Calculated properties

Experiment gives O3Ti2 (corundum type, R-3c) a density of 4486 kg/m³. Calculations on monoclinic O3Ti2 (C2/c, #15) with r²SCAN+U yield a density of 4.39 g/cm³ and an energy above competing phases of -39 meV/atom. Calculations on Ag2Zn3SiAs4 (Pmma) with r²SCAN+rVV10 yield a formation energy of -0.12 eV/atom. Calculations on monoclinic AsGaO5Si (P2_1/c, #14) with r²SCAN+rVV10 yield a density of 3.82 g/cm³, an energy above competing phases of 86 meV/atom and a cohesive energy of 5.28 eV/atom. With r2SCAN, we obtain for hexagonal COSc2 (P6_3mc, #186) a net magnetic moment of 0.00 μB/atom. With r²SCAN+rVV10, we obtain for triclinic ordered ThHf0.5Zr1.5Se3S3 (P1, #1) a formation energy of -1.79 eV/atom. Calculations on β-W with r2SCAN yield a net magnetic moment of 0.00 μB/atom. With r2SCAN, we obtain for hexagonal Fe6MoTa2 (P6_3mc, #186) a density of 10.97 g/cm³, an energy above competing phases of 50 meV/atom, a cohesive energy of 5.53 eV/atom and a states at Fermi level of 0.72 per eV per atom. Calculations on cubic As2BaO6 (Fd-3m, #227) with r2SCAN yield a formation energy of -1.83 eV/atom.